Q: What does r2SCAN+U give for BaNiNpO6 (space group C2)?
A: The m* of holes at 20° from the a-axis is 4.0 m0, the hole effective mass along the b axis is 21 m0 and the hole effective mass at 20° from the normal to the ab plane is 24 m0.

Q: What does r²SCAN give for Ca$_5$Au$_2$Ga (space group No. 140)?
A: The worst-axis resistivity scaling figure of merit ρ$_0$ × λ is 31.6 ×10⁻¹⁶ Ω m².